intermetallic Fe7Pt6 (space group R-3m), (10-11) surface plane, thickness t = 4.1 Å | r2SCAN meta-GGA | electronic DOS in a window of about ±0.2 eV centered on the Fermi energy: 0.892 states/eV per atom | spin polarization near the Fermi level: -61.47 % | maximum atom-resolved spin moment: 3.311 μB
intermetallic ZrNbMn2 (space group Fm-3m), (110) surface plane, thickness t = 6.5 Å | HSE06 hybrid DFT | electronic DOS in a window of about ±0.2 eV centered on the Fermi energy: 0.580 states/eV per atom | spin polarization near the Fermi level: -32.90 % | maximum atom-resolved spin moment: 3.705 μB